Calculated properties

Crystal	Symmetry	System	Theory	Remark	Result
rhombohedral As2Te2S	R-3m	-	r2SCAN+SOC	The undoped crystal's own electrons and holes change the coefficient by 10 μV/K or more up to 10¹⁸ per cm³ at 600 K and up to 10¹⁹ at 900 K, and the second set's often at heavier doping and lower temperature too. Those values hang on the gap, and on giving electrons and holes the same relaxation time. r2SCAN usually makes a gap too narrow. HSE06 gives these bands a gap of 0.81 eV	ni(600 K) 1.4e+17 cm^-3; ni(900 K) 2.4e+18 cm^-3
orthorhombic Ba2ZnP2	Ibam	T = 600 K	r2SCAN+rVV10	-	lattice thermal conductivity along the a axis 1.1 W/(m·K); phonon thermal conductivity along b 0.90 W/(m·K); lattice thermal conductivity along [001] 1.4 W/(m·K)